First-principles data

Compound	Symmetry	Method	Bulk modulus [GPa]
InGaSnO5	Pnma	r2SCAN	156